DFT results

* beta-Y2Si2O7 (C2/m), Sn substituting for Y, 1 in 6: PBEsol net spin magnetisation per cell 1 μ_B, maximum atom-resolved spin moment 0.236 μ_B
* Ni12AlSi3 (No. 123): PBEsol C33 333.1 GPa, C44 146.5 GPa, Poisson's ratio (Voigt–Reuss–Hill average) 0.289
* BeO (F-43m), (110) surface, 10.8 Å film: HISS VBM depth below vacuum 9.1 eV
* 4H-zinc monosulfide, Hf_Zn defect (site 2 of 2), sublattice concentration 1/16: LDA (remark: doubtful: it includes the strain energy of another functional's geometry) ΔE_sub 1.9 eV
* BeHg4Te5, (010) thin film, ~9 Å thick, indexed on the ordered crystal's axes, outermost Te replaced by Se: HSE12 computed direct gap E_g,dir 1.619 eV
* NbMoAl6 (C2/m), (010) surface, 5.8 Å film: HSE06 computed energy gap 0.0 eV
* TaNbCo5Ni (No. 123), Fe_Co defect (next to 8 Co and 4 Nb), sublattice concentration 1/20: PBEsol+DMFT max. long-lived d moment (PM state) 1.129 μ_B, instantaneous d-shell moment (maximum over sites) 2.009 μ_B
* CaPb2SnTe4 (No. 10): PBEsol formation energy per atom -0.7 eV atom⁻¹